Simulation summary

1. rock-salt ThGe, Ga atom occupying a Ge lattice site, 1 in 16: PBEsol energy of substitution 1.09 eV
2. GaAl5As3Sb3 in P3m1, S substituting for As (next to 1 Al and 3 Ga), 1 in 12: SevenNet-l3i5 (machine-learned potential) energy of substitution -0.21 eV
3. La₂PdCu₃Al₄ in P4̄m2, Sn atom occupying an Al lattice site (site 1 of 3), 1 in 16: AM05 (remark: doubtful: it includes the strain energy of another functional's geometry) energy of substitution -0.32 eV
4. Y2CuZnAs2O2 in P-4m2, Ag substituting for Zn, 1 in 4: r2SCAN (remark: doubtful) energy of substitution 1.13 eV
5. V₃C₂Si in P6₃/mmc, Al atom occupying a Si lattice site, 1 in 8: PBEsol energy of substitution 0.01 eV
6. SrCaAg3 in Cmcm, Na substituting for Ca, 1 in 6: r2SCAN energy of substitution 0.80 eV
7. MgSc₃Ir₂ in P4/mmm, Ca atom occupying a Mg lattice site, 1 in 4: PBEsol energy of substitution 0.72 eV
8. BaCaAg₂Zn₂ in C2/m, Sr atom occupying a Ca lattice site, 1 in 4: PBEsol (remark: doubtful: it relaxed to a cell whose proportions differ from the given one's by over 8%) energy of substitution 0.34 eV
9. Sn6Ge5Si in P3m1, Sb substituting for Sn (site 4 of 6), 1 in 24: PET-MAD-S 1.6 (machine-learned potential) energy of substitution -0.03 eV
10. Ge3S2Se in P21/m, P substituting for S (site 2 of 2), 1 in 8: MACE-MPA-0 (machine-learned potential) (remark: doubtful: it includes the strain energy of another functional's geometry) energy of substitution 0.96 eV
11. MgCd₇Se₃Te₅ in Cm, Sb atom occupying a Se lattice site (site 1 of 2), 1 in 6: GAM energy of substitution 1.95 eV
12. Pa3P4 in I-43d, Cl substituting for P, 1 in 16: PBEsol energy of substitution 0.08 eV
13. Hf₃NiSi₃ in C2/m, Co atom occupying a Ni lattice site, 1 in 6: SevenNet-l3i5 (machine-learned potential) energy of substitution 0.02 eV
14. Ba₄Au₂AsP in P2/m, Te atom occupying a P lattice site, 1 in 4: PBEsol energy of substitution -1.30 eV
15. InAl₄BAs₆ in P3m1, Zn atom occupying an In lattice site, 1 in 4: MACE-MPA-0 (machine-learned potential) energy of substitution -0.42 eV
16. Mn2GeBr6 in C2/m, Fe substituting for Mn, 1 in 8: r2SCAN+rVV10 energy of substitution 1.64 eV